DFT results

According to DFT (PBEsol), Ba2SbTaO6 (P4/mmm) has an atomic volume of 14.9 Å3/atom.
At the DFT (PBE) level, ZnSnN2 (zinc tin nitride) (R-3m) (on the lattice of ZnGeN2) (remark: without LO-TO splitting) shows a highest phonon wavenumber at q = 0 (without LO–TO splitting) of 656 cm-1.
At the r²SCAN+rVV10 level, PbMgSeTe (P3m1) shows a formation energy of -0.72 eV atom⁻¹.
At the r2SCAN meta-GGA level, HfZrTi4N6 (C2/m) (+2.4% uniaxial strain along [001]) shows a density of states within about 0.4 eV of the Fermi energy of 0.379 states/eV per atom, a strain energy of 7.356 meV atom⁻¹ and a longitudinal stress in uniaxial tension (+) or compression (−) of 9.463 GPa.
According to r²SCAN+D3(BJ), ordered Cd0.5Hg0.5Te (P3m1) has an atomic volume of 34.8 Å3/atom.
According to PET-OMAD-S (machine-learned potential), BaTaO3 (Pm-3m) (-1.5% biaxial strain in the (111) plane) has a lowest zone-centre optic mode frequency (negative when imaginary) of 108.9 cm-1.
According to revPBE, NbMoN2 (Cm) (+2% biaxial strain in the (001) plane, other dimensions held) has a density of states within about 0.4 eV of the Fermi energy of 0.397 states/eV per atom.
According to DFT (PBEsol), ScInSiGeO7 (P1) (-1.2% biaxial strain in the (001) plane) has a unit-cell edge length a of 4.771 angstrom, a cell length b of 5.371 angstrom, a c-axis length of 5.491 angstrom, a volumetric mass density of 4.664 g/cm^3, a mean nearest-neighbour distance of 1.752 angstrom and a d_min(In–first shell) of 2.089 angstrom.
At the r2SCAN meta-GGA level, CuPt-ordered In0.5Al0.5P (R3m) shows an electron effective mass m* of 0.33 m_e.
At the PBE0 level, ordered Ge0.7Si0.3 (R3m) (at 2 GPa) shows a computed smallest valence-to-conduction band gap at the same k-point of 1.786 eV.
At the PBE0@PBE level, a 2D sheet of ordered W0.5Mo0.5S2 (-0.5% biaxial strain in its plane) shows an IP of 6.44 eV.
According to LAK, SrPt3O6 (Cmmm) (on the lattice of CaPt3O6) has a computed band gap E_g of 0.24 eV.
At the DFT (PBEsol) level, Al3P2As (P-3m1) shows a density of states within about 0.2 eV of the Fermi energy of 0.296 states/eV per atom.
According to optB88-vdW, Hf3SSe5 (R3) (-1% biaxial strain in the (0001) plane) has an electron effective mass m* of 0.46 m_e.
According to GW (G0W0 from PBE), GeSi5 (I-4m2) (at 4 GPa) has a computed band gap E_g of 0.96 eV.
At the LAK level, NaYbS2 (R-3m) (+2% uniaxial strain along [0001], other dimensions held) (remark: 4f levels left out) shows a strain energy of 3.081 meV atom⁻¹ and a longitudinal stress in uniaxial tension (+) or compression (−) of 1.698 GPa.
According to DFT (PBE), Ti8Si5Ge3 (Pm) (+1% biaxial strain in the (001) plane) has a density of states within about 0.4 eV of the Fermi energy of 0.594 states/eV per atom.
At the DFT (PBEsol) level, Ta3RuC2 (P63/mmc) shows a formation energy of -0.52 eV atom⁻¹.
When NiAl3 (Pnma) is measured, the formation enthalpy is -150.62 kJ/mol (298 K). According to DFT (PBE), NiAl3 (nickel trialuminide) (C2/m) (remark: doubtful: it includes the strain energy of another functional's geometry) has a formation energy of -0.23 eV atom⁻¹.
According to HSE03, CO2 (carbon dioxide) (P3_121) has a computed smallest valence-to-conduction band gap at the same k-point of 8.327 eV.
According to DFT (PBE), Al4HfZrC5 (R3m) (+1.5% uniaxial strain along [11-20]) has an atomic volume of 12.1 Å3/atom.
According to DFT (PBEsol), Sc3Al2GaN6 (Pmm2) has an atomic volume of 10.0 Å3/atom.
According to LDA (VWN), CsPbI3 (cesium lead iodide) (Pm-3m) has an electron effective mass m* of 0.15 m_e.
At the DFT (PBEsol) level, InGa4AlP6 (Cm) shows a formation energy of -0.38 eV atom⁻¹.
According to PET-OMat-S (machine-learned potential), TiCoNi2Al4 (Pm) has a bulk modulus K of 107 GPa.
At the PET-OMat-S (machine-learned potential) level, ordered CoW0.5Mo0.5O4 (P2) (-3.6% uniaxial strain along [100], other dimensions held) shows a strain energy of 9.535 meV atom⁻¹ and a longitudinal stress in uniaxial tension (+) or compression (−) of -7.687 GPa.
At the DFT (PBEsol) level, GeOSe (P213) shows a computed band gap E_g of 0.00 eV.
At the DFT (PBEsol) level, IrCo2 (P-3m1) (at 10 GPa) (remark: not the ground state) shows an atomic volume of 11.5 Å3/atom.
At the DFT-LDA level, cubic barium zirconate (+2.4% uniaxial strain along [111]) shows an electron effective mass m* of 0.47 m_e.
According to r2SCAN meta-GGA, YScB2O6 (R-3) (+3% biaxial strain in the (0001) plane, other dimensions held) has an electron effective mass m* of 1.80 m_e.
At the rVV10 level, MoAsF (R3m) (+2.25% uniaxial strain along [1-100]) shows an atomic volume of 16.9 Å3/atom.
According to DFT (PBEsol), ordered MgSn0.5Ge0.5O3 (Cm) (-1.6% biaxial strain in the (100) plane) has an atomic volume of 11.6 Å3/atom.